DFT results

Experimentally, RuO2 (P42/mnm) has a work function of 4.9 eV. When the (110) face of ruthenium dioxide [P42/mnm] (9.5 Å film) is calculated with PBEsol, the WF is 5.3 eV.
When the (100) face of TiAgAl2 [I-4m2] (9.7 Å film) is calculated with WC, the WF is 4.2 eV.
We ran vdW-DF on the (110) face of La2YNi [P4mm] (4.9 Å film) and found that its WF is 1.9 eV.
When a (110) film of BaSr2Zn (about 8 Å thick (on the ordered crystal's own axes)) is calculated with N12, the WF is 2.3 eV.
We ran r2SCAN on a thin (010)-oriented layer of Ni2SnSb (about 10 Å thick (on the ordered crystal's own axes), with Ge for the outermost Sn) and found that its WF is 4.6 eV.
We ran PBEsol on the (001) face of hafnium monoboride [Cmcm] (6.4 Å film) and found that its WF is 3.4 eV.
We ran LDA on the (110) face of Li2ZnSi [F-43m] (4.2 Å film) and found that its WF is 3.3 eV.
When the (11-20) face of HfWN [P3m1] (6.2 Å film) is calculated with MS1, the WF is 3.3 eV.
We ran HSE12 on the (11-20) face of CoPt2Pd [R-3m] (8.1 Å film) and found that its WF is 4.7 eV.
When the (010) face of Ag3Al5 [Cm] (7.3 Å film) is calculated with r2SCAN+SOC, the WF is 4.2 eV.
We ran r2SCAN on the (11-20) face of NaCu4S4 [P-3m1] (5.6 Å film) and found that its WF is 4.8 eV.
We ran PBEsol on the (101) face of VSn2 [I4/mcm] (10.3 Å film) and found that its WF is 4.4 eV.
We ran PBEsol on a thin (100)-oriented layer of ScPd5Ag2 (about 8 Å thick ({110} on the underlying tetragonal axes), with Zn for the outermost Ag) and found that its WF is 4.5 eV.
We ran vdW-DF3-opt1 on the (11-20) face of CaLaPd2As2 [P-3m1] (8.6 Å film) and found that its WF is 4.3 eV.
We ran r2SCAN on the (001) face of rock salt neptunium monosulfide (8.1 Å film) and found that its WF is 2.4 eV.
When the (11-20) surface of La2Pt3PdSn2 [P3m1] (4.6 Å film) is calculated with HSE06, the WF is 3.2 eV.
When the (110) surface of Sc4ZrRh [C2/m] (12.6 Å film) is calculated with BEEF-vdW, the WF is 3.2 eV.
We ran HSE06 on a sheet of VMn3Te8 [R-3m] (1 layer) and found that its WF is 5.1 eV.
When the (100) surface of Y2Al3Si2 [C2/m] (9.9 Å film) is calculated with HISS, the WF is 3.7 eV.
We ran SG4 on the (001) surface of UB2C [Pmma] (4.1 Å film) and found that its WF is 4.4 eV.
When the (110) face of Ti2Co [I4/mmm] (10.4 Å film) is calculated with BEEF-vdW (remark: doubtful), the WF is 4.1 eV.
We ran MS-PBEl on the (010) face of TiMoTaC3 [C2/m] (4.6 Å film) and found that its WF is 3.8 eV.
When the (100) surface of ScFe4As2 [P42/mnm] (3.5 Å film) is calculated with r2SCAN (remark: doubtful), the WF is 4.4 eV.
We ran PBEsol on the (100) surface of CrPd8 [I4/mmm] (16.4 Å film) (remark: not the ground state) and found that its WF is 4.9 eV.
When the (100) face of titanium monosilicide [Cmmm] (9.0 Å film) is calculated with rVV10, the WF is 4.1 eV.
When the (11-20) surface of SrInAlGe2 [P3m1] (6.5 Å film) is calculated with PBEsol+D3, the WF is 3.9 eV.
When the (100) face of ZrAu2Al2 [P4/nmm] (4.1 Å film) is calculated with HSE06, the WF is 4.2 eV.
When the (110) face of WIr2Ga [P4/mmm] (10.0 Å film) is calculated with PBEsol, the WF is 4.8 eV.
When the (010) face of Mn2Rh3Si [Cmmm] (6.3 Å film) is calculated with PBEsol, the WF is 4.8 eV.
We ran PBEsol on a (111) film of Cr2Pt6B (about 14 Å thick (on the ordered crystal's own axes)) and found that its WF is 5.5 eV.
When the (10-11) face of MnFe6Ge6 [P6/mmm] (3.8 Å film) is calculated with r2SCAN (remark: doubtful), the WF is 4.6 eV.
We ran r2SCAN on the (100) face of FeIr2 [C2/m] (9.3 Å film) (remark: not the ground state) and found that its WF is 5.0 eV.